Simulation summary

Within LAK on r2SCAN geometries, an O atom (bonded to 3 In and 1 Ga; to 2 In and 1 Ga without the defect; 3.25 Å from the defect) at an O vacancy (charge +2; the missing O was bonded to 1 In, 1 Ga and 1 Zn; nearest metals In at 2.2 Å, Zn at 2.7 Å, Ga at 2.8 Å, Zn at 3.0 Å and Zn at 3.2 Å) in amorphous InGaZnO4 with a low mass density of 5.24 g cm⁻³ (remark: such values missed their lab check; a learned potential made the glass) is found to have a ¹⁷O quadrupole coupling constant (C_Q) of 1.40 MHz.